Ca3Ge2P4 [P2_1/c] was studied in DD-r2SCANH with spin-orbit coupling, where its calculated energy gap equals 1.46 eV.
Within DD-r2SCANH with spin-orbit coupling, wurtzite cadmium oxide [P6_3mc] is found to have a calculated energy gap of 1.03 eV. Experimentally, CdO (Fm-3m) has an optical gap of 2.5 eV.